Calculated properties

[r2SCAN] CuSbTe (Pbcn): heat of formation = -0.07 eV/atom
[r2SCAN] Tm2Ni3In5 (Cmc21): heat of formation = -0.43 eV/atom